Simulation summary

Task: estimate the r2SCAN+rVV10 result for rearranged clean β-Si3N4(0001) + 2.7 Cl(ads) per nm² (cell area 1.50 nm²) (remark: a rebuilt layer, which a real surface needn't reach).
Answer: vacuum level shift relative to the unmodified surface, referenced to the electrostatic potential deep in the slab 0.25 eV

Task: estimate the HSE06//r2SCAN+rVV10 result for initially bare, fully dehydroxylated (siloxane-bridged) α-quartz SiO2(0001) after loss of 7.0 O/nm² and uptake of 2 Cl per O lost (cell area 1.44 nm²) (remark: a rebuilt layer, which a real surface needn't reach).
Answer: vacuum level shift relative to the unmodified surface, referenced to the electrostatic potential deep in the slab 0.07 eV